First-principles data

Within PBE, monoclinic Pb3Zr2TiO9 in Cm, monoclinic (uniaxial strain ∥ [001]: +0.75%) is found to have a volume of 14 Å^3/atom. Within PBEsol, cubic VPb3 in Pm-3n, cubic is found to have a volume of 26 Å^3/atom.